[r²SCAN] Rb2KNaPt2C4 (space group Cm) (remark: doubtful): hole effective mass mh* harmonically averaged over directions = 0.486 m₀
[SCAN] Ti2S4Br3Cl (space group P1, triclinic): hole effective mass mh* harmonically averaged over directions = 1.686 m₀
[mBJ] FrK2TaO4 (space group I-42m) (remark: doubtful): hole effective mass mh* harmonically averaged over directions = 3.930 m₀
[TM] InAsSSe3 (space group P1, triclinic) (remark: doubtful): hole effective mass mh* harmonically averaged over directions = 0.416 m₀
[r²SCAN] Ba2Mg2P2O (space group I4/mmm, tetragonal): hole effective mass mh* harmonically averaged over directions = 0.692 m₀
[HLE16] BeCdSSe (space group R3m, rhombohedral): hole effective mass mh* harmonically averaged over directions = 0.578 m₀
[PBEsol] KRhO2 (space group P-3m1): hole effective mass mh* harmonically averaged over directions = 2.885 m₀, Hill-averaged shear modulus GH = 57.10 GPa, Young's modulus E in the Hill approximation = 148.2 GPa, C11 = 234.2 GPa, C12 = 88.87 GPa
[PBEsol] LuMoN3 (space group Cmcm, orthorhombic): hole effective mass mh* harmonically averaged over directions = 0.638 m₀, Hill-averaged shear modulus GH = 75.09 GPa, Young's modulus E in the Hill approximation = 195.0 GPa, ν (Hill average) = 0.298, longitudinal wave speed cL in a polycrystal = 5.652 km s⁻¹
[rev-vdW-DF2] BaTeF6 (space group C2/m, monoclinic) (remark: doubtful): hole effective mass mh* harmonically averaged over directions = 1.063 m₀
[PBEsol] Na6OS2 (space group P-3m1, trigonal): hole effective mass mh* harmonically averaged over directions = 0.773 m₀, Hill-averaged shear modulus GH = 22.19 GPa, Young's modulus E in the Hill approximation = 54.70 GPa, C11 = 60.20 GPa, C12 = 15.90 GPa
[revTPSS] CsKPt3Se4 (space group Fmm2, orthorhombic): hole effective mass mh* harmonically averaged over directions = 1.045 m₀
[WC] FrScTe2 (space group P63/mmc): hole effective mass mh* harmonically averaged over directions = 0.342 m₀
[r²SCAN] ordered Li3As0.5P0.5 (space group P-3m1, trigonal), 2 + 2 superlattice: hole effective mass mh* harmonically averaged over directions = 0.579 m₀
[GLLB-SC] SnGe2Te6 (space group C2/c, monoclinic): hole effective mass mh* harmonically averaged over directions = 0.360 m₀
[LDA] Cd2MnI6 (space group P-31m) (remark: doubtful): hole effective mass mh* harmonically averaged over directions = 0.791 m₀
[PBEsol] Cs2InAs (space group Amm2) (remark: doubtful: the gap is so narrow that the bands may be inverted): hole effective mass mh* harmonically averaged over directions = 0.832 m₀
[PBEsol] Ca2MgAl2Se6 (space group P1, triclinic) (remark: doubtful): hole effective mass mh* harmonically averaged over directions = 1.497 m₀
[PBEsol] BaSrZnF6 (space group Imm2, orthorhombic) (remark: doubtful): hole effective mass mh* harmonically averaged over directions = 4.157 m₀
[N12] MgIn2SnN4 (space group I-42m): hole effective mass mh* harmonically averaged over directions = 0.172 m₀
[LDA] KNa3H2O2Cl2 (space group Pm, monoclinic) (remark: doubtful): hole effective mass mh* harmonically averaged over directions = 2.829 m₀
[PBEsol] LiZn2AlO4 (space group I-42m): hole effective mass mh* harmonically averaged over directions = 0.963 m₀, Hill-averaged shear modulus GH = 47.10 GPa, Young's modulus E in the Hill approximation = 125.2 GPa, C11 = 152.5 GPa, C12 = 98.02 GPa
[AM05] Cs2CdGeS4 (space group I-4): hole effective mass mh* harmonically averaged over directions = 1.682 m₀
[LMBJ] CaZn3O4 (space group R-3m, rhombohedral) (remark: doubtful): hole effective mass mh* harmonically averaged over directions = 1.173 m₀
[PBEsol+SOC] FrCsAgInCl6 (space group F-43m, cubic) (remark: doubtful): hole effective mass mh* harmonically averaged over directions = 0.674 m₀
[r²SCAN] MgZnGeSe2S2 (space group C2, monoclinic) (remark: doubtful): hole effective mass mh* harmonically averaged over directions = 0.491 m₀
[r2SCAN+SOC] Cs2ThAu2Se4 (space group C2/m, monoclinic) (remark: doubtful): hole effective mass mh* harmonically averaged over directions = 0.891 m₀
[HSE06+D3(BJ)] LaY2F3At6 (space group Cm, monoclinic): hole effective mass mh* harmonically averaged over directions = 0.445 m₀, Hill-averaged shear modulus GH = 17.40 GPa, Young's modulus E in the Hill approximation = 44.55 GPa, highest Gamma-point phonon wavenumber of the calculated cell = 287.7 cm-1, ΔH_mix relative to LaFAt2 (R3m) and YFAt2 (R3m) = 4.714 meV atom⁻¹, ν (Hill average) = 0.280
[AM05] MgLu2SiO6 (space group R-3) (remark: doubtful): hole effective mass mh* harmonically averaged over directions = 2.204 m₀
[r²SCAN] KZnHgGaSe4 (space group I-4) (remark: doubtful): hole effective mass mh* harmonically averaged over directions = 0.467 m₀
[r²SCAN] MgHgZn2Se4 (space group I-42m, tetragonal): hole effective mass mh* harmonically averaged over directions = 0.312 m₀
[PBEsol] Cs2RbKCl2F2 (space group P2/m, monoclinic) (remark: doubtful): hole effective mass mh* harmonically averaged over directions = 4.222 m₀
[LDA] NaZnCdAlSe3S (space group P1, triclinic) (remark: doubtful): hole effective mass mh* harmonically averaged over directions = 0.381 m₀